Relaxed structures from a DFT study of the reaction N-Si(NCO)3* + NH3 → N-Si(NCO)2(NH2)* + HNCO (co-reactant's ligand exchange; following N-H* + Si(NCO)4 → N-Si(NCO)3* + HNCO; the grafted Si is bonded to one NH of the surface) on β-Si3N4(0001) with 6.0 NH2 and 6.0 NH per nm²

They can include metastable forms, forms that only their symmetry keeps from distorting, and reference structures, such as a clean host or a free molecule. Many lattices were held, and may come from another functional. Learned potentials proposed many of the starting structures, and made any amorphous part.

A slab (2 C, 46 H, 72 N, 2 O and 46 Si atoms), relaxed in r2SCAN+rVV10 with the first 60 atoms held:
168
Lattice="13.1581 0 0 -6.5791 11.3953 0 0 0 25" pbc="T T F"
H 10.907 0.976 6
H 6.859 1.361 6
H 1.971 1.461 6
H 4.328 4.775 6
H 0.28 5.159 6
H 8.55 5.26 6
H -2.251 8.573 6
H 6.859 8.958 6
H 1.971 9.058 6
H 4.546 1.866 6.36
H -0.657 2.727 6.36
H 9.269 3.005 6.359
H -2.033 5.664 6.36
H 5.922 6.525 6.36
H 2.689 6.803 6.359
H 4.546 9.463 6.36
H -0.657 10.323 6.36
H -3.89 10.602 6.359
N 8.772 0 7.197
Si 10.487 0.212 7.197
Si 7.731 1.379 7.197
Si 1.52 2.207 7.197
N -0.203 2.392 7.197
N 4.609 2.426 7.197
N 8.752 2.779 7.197
N 2.193 3.798 7.197
Si 3.908 4.011 7.197
Si 1.152 5.177 7.197
Si 8.099 6.006 7.197
N -1.97 6.225 7.197
N 6.376 6.191 7.197
N 2.173 6.577 7.197
N -4.386 7.597 7.197
Si -2.672 7.809 7.197
Si 7.731 8.975 7.197
Si 1.52 9.804 7.197
N -0.203 9.989 7.197
N 4.609 10.023 7.197
N -4.406 10.375 7.197
N 4.386 0 8.649
N 10.985 1.02 8.649
N 1.97 1.372 8.649
N 6.783 1.406 8.649
Si 5.059 1.591 8.649
Si -1.152 2.42 8.649
Si 9.251 3.586 8.649
N -2.193 3.799 8.649
N 4.406 4.818 8.649
N 0.203 5.205 8.649
N 8.549 5.171 8.649
Si -1.52 5.389 8.649
Si 5.427 6.218 8.649
Si 2.672 7.384 8.649
N 4.386 7.597 8.649
N -2.173 8.617 8.649
N 1.97 8.969 8.649
N 6.782 9.003 8.649
Si 5.059 9.188 8.649
Si -1.152 10.017 8.649
Si -3.908 11.183 8.649
Si 10.492 0.201 10.101
Si 7.737 1.385 10.102
Si 1.504 2.208 10.102
N -0.221 2.393 10.096
N 4.617 2.413 10.095
N 8.76 2.789 10.097
N 2.192 3.799 10.131
Si 3.914 3.998 10.101
Si 1.159 5.189 10.102
Si 8.088 6.012 10.099
N -1.96 6.212 10.095
N 6.363 6.189 10.093
N 2.183 6.59 10.093
N -4.384 7.601 10.127
Si -2.663 7.798 10.101
Si 7.74 8.989 10.101
Si 1.504 9.802 10.101
N -0.22 9.988 10.093
N 4.619 10.011 10.095
N -4.401 10.392 10.095
N 2.193 11.391 10.125
Si 9.246 3.609 11.548
Si 2.675 7.4 11.55
N 4.38 0.004 11.643
N 10.984 1.005 11.554
N 1.949 1.379 11.557
N 6.795 1.41 11.553
Si 5.078 1.588 11.556
Si -1.165 2.407 11.559
N 4.412 4.799 11.555
N 0.219 5.227 11.561
N 8.544 5.188 11.552
Si -1.502 5.389 11.557
Si 5.419 6.203 11.552
N 4.391 7.598 11.645
N -2.166 8.601 11.553
N 1.944 8.967 11.56
N 6.799 9.014 11.556
Si 5.081 9.185 11.553
Si -1.169 10.012 11.551
Si -3.916 11.201 11.557
N -2.192 3.802 11.652
N -0.156 2.424 12.94
N 4.581 2.452 12.945
N 8.714 2.747 12.923
N 6.424 6.214 12.933
N -2.015 6.256 12.938
N 2.207 6.513 12.943
N -0.166 10.037 12.931
N 4.57 10.055 12.932
N -4.409 10.325 12.939
Si 10.469 0.223 13.02
Si 7.712 1.369 13.027
Si 1.54 2.21 13.023
Si 3.907 4.018 13.022
Si 1.151 5.16 13.021
Si 8.117 6.014 13.014
Si -2.679 7.831 13.02
Si 7.724 8.961 13.023
Si 1.525 9.828 13.008
N 8.767 0.011 13.146
N 2.199 3.798 13.178
N -4.382 7.597 13.18
H 4.168 1.819 13.632
H -0.492 3.099 13.628
H -2.388 5.618 13.639
H 3.016 6.369 13.558
H 6.086 6.896 13.615
H -3.649 10.276 13.621
H -0.506 10.718 13.612
H 9.217 3.043 13.748
H 4.222 9.424 13.65
H 1.937 7.917 14.154
N 2.108 1.383 14.426
N 4.331 4.944 14.413
N 0.159 5.112 14.434
N 8.635 5.173 14.446
N -2.244 8.743 14.415
N 1.995 8.917 14.398
N 6.72 8.882 14.427
N 10.99 0.909 14.521
H 11.977 1.149 14.529
N 6.778 1.28 14.463
H -1.267 8.98 14.527
H 1.809 0.429 14.572
H 5.305 5.175 14.551
H -0.494 5.87 14.581
H 6.083 9.648 14.599
H 6.091 1.981 14.692
H 8.076 4.375 14.722
H 10.475 1.716 14.854
H 8.755 5.789 15.242
H 7.244 0.882 15.27
H 2.077 1.922 15.282
H 3.884 4.684 15.282
H 0.652 4.877 15.287
H -2.647 8.419 15.285
H 7.2 8.613 15.277
H 3.238 11.201 15.893
Si 1.978 9.214 16.052
N 2.468 10.782 16.418
N 2.93 7.963 16.783
N 0.433 9.026 16.81
C 3.076 6.801 17.03
C -0.477 8.295 17.081
O 3.263 5.675 17.311
O -1.4 7.628 17.364
H 2.452 11.099 17.377
